Simulation summary

BLYP gives the (100) facet of orthorhombic BaAgSi (Immm) (t_film = 8.9 Å) a work function of 2.4 eV.
PBEsol predicts that the (110) facet of tetragonal Co2CuAl2 (I4/mmm) (t_film = 8.0 Å) has a work function of 4.7 eV.
PBEsol predicts that a substitutional Cd impurity at the Bi site (Cd_{Bi}) in a sheet of Bi2In2Sb2Te9 (site fraction 1/4) (remark: doubtful) has a work function of 5.2 eV.
BEEF-vdW predicts that the (101) facet of tetragonal Y5RuCu4 (P4/mmm) (t_film = 10.0 Å) has a work function of 3.6 eV.
PBEsol predicts that the (110) facet of quaternary Heusler CrFeCoGe (t_film = 4.0 Å) (remark: doubtful) has a work function of 4.6 eV.
LDA predicts that a (100) film of Zr2Sn (approximately 8 Å thick) has a work function of 4.0 eV.
HSE06+D3(BJ) gives a sheet of rhombohedral Bi3S4 (R-3m) (1L) (remark: doubtful) a work function of 4.8 eV.
TASK gives a sheet of monoclinic TaMoS4 (Pc) (thickness of 2 layers) a work function of 6.1 eV.
r2SCAN gives a (11-20) film of PdAuSnSb (about 8 Å thick, with Pb for the outermost Sn) a work function of 4.4 eV.
PBEsol gives the (110) surface of Au3Cu (Pmmm) (8.1 Å film) a work function of 5.1 eV.
r2SCAN+SOC predicts that the (100) facet of tetragonal ZrGa2Al (I-4m2) (t_film = 5.8 Å) (remark: doubtful: the cell may not be fully relaxed) has a work function of 4.0 eV.
PBEsol gives the (10-11) facet of rhombohedral Sn4Bi2P (R-3m) (t_film = 11.0 Å) a work function of 4.2 eV.
PBEsol predicts that the (11-20) facet of trigonal ScHfN (P3m1) (t_film = 8.0 Å) has a work function of 3.2 eV.
PBEsol gives the (100) facet of tetragonal RhNi (I41/amd) (t_film = 9.0 Å) a work function of 5.2 eV.
optB88-vdW predicts that the (010) surface of IrPdSi2 (Pmc21) (12.1 Å film) has a work function of 4.4 eV.
PBEsol predicts that the (001) facet of monoclinic Pd3Ag2Sn (P2/m) (t_film = 13.9 Å) has a work function of 4.7 eV.
r2SCAN predicts that the (11-20) facet of trigonal VWAl (P3m1) (t_film = 10.8 Å) has a work function of 4.6 eV.
r2SCAN gives the (10-10) surface of Pt2Ag (P-3m1) (11.9 Å film) a work function of 5.1 eV.
r2SCAN gives the (101) surface of MgLa2Cu2 (P4/mbm) (3.5 Å film) a work function of 2.9 eV.
HSE06 predicts that the (11-20) facet of rhombohedral Pd2NiAu (R-3m) (t_film = 5.5 Å) (remark: doubtful: the cells may be in different spin or electronic states, so their differences needn't come from the stated change) has a work function of 4.8 eV.
LDA gives the (110) facet of tetragonal ScNiCu (I4mm) (t_film = 11.3 Å) a work function of 3.9 eV.
vdW-DF3-opt2 predicts that the (110) facet of cubic Ti2CoCu (Fm-3m) (t_film = 8.4 Å) has a work function of 4.3 eV.
PBEsol gives the (010) facet of orthorhombic Pt5In (Cmmm) (t_film = 11.9 Å) a work function of 5.6 eV.
PBEsol predicts that the (001) facet of monoclinic MgIrO4 (P21/c) (t_film = 5.0 Å) has a work function of 5.7 eV.
MS0 predicts that a (110) film of BaCa2Mg (≈12-Å-thick layer with the outermost Ca substituted by La, indices in the ordered crystal's lattice basis) has a work function of 2.7 eV.
r2SCAN gives the (100) facet of tetragonal Hf5RhSb2 (I4/mcm) (t_film = 10.9 Å) a work function of 4.2 eV.
HSE06 gives the (100) facet of tetragonal Zr4N3 (I4/mmm) (t_film = 11.4 Å) a work function of 2.6 eV.
HSE06 predicts that the (10-10) facet of hexagonal YPd2Sn (P63/mmc) (t_film = 7.8 Å) has a work function of 3.6 eV.
AM05 gives the (100) facet of tetragonal SrPd2Si2 (I4/mmm) (t_film = 6.4 Å) a work function of 3.2 eV.
MS-B86bl predicts that the (110) facet of Heusler TiPd2In (t_film = 6.7 Å) has a work function of 4.2 eV.
PBEsol gives the (100) surface of Au5Ag2Cu (I4/mmm) (4.0 Å film) a work function of 5.1 eV.
r2SCAN gives a (10-10) film of MgPd3Cu2 (about 7 Å thick ({211} on the underlying cubic axes), with Au for the outermost Cu) a work function of 4.9 eV.